## interstitial oxygen in amorphous InGaZnO4, at a site where it rests at charge 0 as a peroxide ion, with O bonded to In at 2.24 Å, In at 2.25 Å, In at 2.30 Å, and O bonded to Ga at 2.09 Å, Ga at 2.32 Å, Fermi level at the conduction band minimum, against ½O2
DFT-r2SCAN results
remark: a learned potential made the glass; not checked against measurements, and a related check on crystals missed; a single hole may be bound too weakly; one site in one model
formation energy (charge -1): 0.10 eV

## Mo(C6H6)(CO)2 adsorbed on Mo(110) already carrying 11.4 O adatoms per square nanometre, lateral cell area: 1.75 nm²
RPBE//rev-vdW-DF2 results
remark: the same calculation in rev-vdW-DF2 missed its lab check on clean surfaces; the layer rearranges into a higher form than its reference, and a lower one may exist; the layer has a lower arrangement that the search missed
formation energy (against Mo(s), CH4(g), H2O(g) and H2(g)): 11.38 eV
change in adsorption energy from the clean surface (positive if weaker): 2.43 eV

## Ru(acac)2 adsorbed on the Ru(0001) surface, acac: acetylacetonate
RPBE//rev-vdW-DF2 results
remark: the same calculation in rev-vdW-DF2 missed its lab check
formation energy (against Ru(s), CH4(g), H2O(g) and H2(g)): 14.07 eV

## Rh(111) with adsorbed ZnCl
RPBE//rev-vdW-DF2 results
remark: the same calculation in rev-vdW-DF2 missed its lab check
formation energy (against Zn(s), HCl(g) and H2(g)): -1.52 eV

## SiClI2 adspecies on the Si termination of NbSi2(10-12)
RPBE//rev-vdW-DF2 results
remark: the same calculation in rev-vdW-DF2 missed its lab check
formation energy (against HCl(g), SiH4(g), HI(g) and H2(g)): -2.20 eV

## N_O in amorphous In-Ga-Zn-O (In:Ga:Zn = 5:1:6), n-type limit (EF at the CBM), ½N2 and ½O2 reservoirs, O site with pre-defect bonds to Zn of 1.91, 1.93, 1.94 and 1.98 Å
DFT-r2SCAN results
remark: a learned potential made the glass; not checked against measurements, and a related check on crystals missed; one site in one model; the holes would rather be in the valence band
formation energy (charge +1): 5.95 eV

## amorphous indium gallium zinc oxide (In:Ga:Zn = 2:1:1 in atomic ratio) with interstitial chlorine, at a site where it rests at charge -1 as a chloride ion, with Cl bonded to Zn at 2.34 Å, Zn at 2.37 Å, Ga at 2.69 Å, Fermi level at the conduction band minimum, against ½Cl2
HSE06 (relaxed in HSE06) results
remark: a learned potential made the glass; not checked against measurements; one site in one model
formation energy (charge -1): -0.45 eV

## Co(0001) with adsorbed SiH2CH3
optB88-vdW//rev-vdW-DF2 results
remark: the same calculation in rev-vdW-DF2 missed its lab check
formation energy (against CH4(g), SiH4(g) and H2(g)): -1.39 eV

## an interstitial O2 molecule in amorphous In-Ga-Zn oxide (In:Ga:Zn = 3:2:1), at a site beside a void where it rests at charge 0 as a triplet O2 molecule, with O bonded to no metal, and O bonded to no metal, Fermi level at the conduction band minimum, against O2 gas
HISS results
remark: a learned potential made the glass; not checked against measurements, and a related check on crystals missed; without dispersion; one site in one model; includes a lasting rearrangement of the glass
formation energy (charge -2): -0.45 eV

## Cl_O in amorphous In-Ga-Zn-O (In:Ga:Zn = 4:1:1), in place of an O atom that had three In neighbors at 2.11, 2.11 and 2.11 Å, Fermi level at the bottom of the conduction band, with 1/2 Cl2 and 1/2 O2 as references
DD-PBE0 results
remark: a learned potential made the glass; not checked against measurements; one site in one model; may include the glass's own relaxation
formation energy (charge +1): 2.27 eV
formation energy (charge -1): 3.12 eV

## Ir(111) with adsorbed CCHCH2CHC
RPBE//rev-vdW-DF2 results
remark: the same calculation in rev-vdW-DF2 missed its lab check
formation energy (against CH4(g) and H2(g)): 5.52 eV

## Al(dmap) adsorbed on Al-terminated θ-CuAl2(001) precovered with 10.9 O per nm², 1.46 nm² cell, dmap: 1-dimethylamino-2-propoxide
optB88-vdW//rev-vdW-DF2 results
remark: the same calculation in rev-vdW-DF2 missed its lab check on clean surfaces; the surface itself rearranges; the layer rearranges into a lower form than its reference; the layer has a lower arrangement that the search missed; may include a further rebuilding of the surface
formation energy (against Al(s), CH4(g), H2O(g), NH3(g) and H2(g)): 0.29 eV
change in adsorption energy from the clean surface (positive if weaker): -1.83 eV

## atomic C adsorbed on Si-terminated C54-TiSi2(111) precovered with 13.2 Si per nm², 1.36 nm² cell
optB88-vdW//rev-vdW-DF2 results
remark: the same calculation in rev-vdW-DF2 missed its lab check on clean surfaces; the search may have missed a lower arrangement of the layer
formation energy (against CH4(g) and H2(g)): 1.41 eV

## atomic cobalt adsorbed on the Si-terminated (111) surface of CoSi2 with 8.1 preadsorbed oxygen atoms per nm², lateral cell area: 1.12 nm²
RPBE//rev-vdW-DF2 results
remark: the same calculation in rev-vdW-DF2 missed its lab check on clean surfaces; the surface itself rearranges; the layer rearranges into a lower form than its reference; the layer has a lower arrangement that the search missed; the search may have missed a lower arrangement of the layer; may include a further rebuilding of the surface
formation energy (against Co(s)): -0.85 eV
change in adsorption energy from the clean surface (positive if weaker): -0.47 eV

## CH3N adspecies on the Si termination of Mo5Si3(110)
rev-vdW-DF2 results
remark: this method missed its lab check
formation energy (against CH4(g), NH3(g) and H2(g)): -0.22 eV

## Mo(PF3)2 adsorbed on Mo/N-terminated β-Mo2N(001)
rev-vdW-DF2 results
remark: this method missed its lab check; some starts fell apart, so it may be short-lived
formation energy (against Mo(s), HF(g), PH3(g) and H2(g)): -4.40 eV